Calculated properties

We ran RPBE on the bcc Mo Σ9 (114)[1-10] symmetrical tilt grain boundary containing O (GB solute coverage = 1.19 atoms nm⁻²) (remark: the same calculation in r2SCAN missed its lab check) and found that its segregation energy at the most stable site, relative to the most stable site in bulk Mo (negative = bound) is -2.20 eV.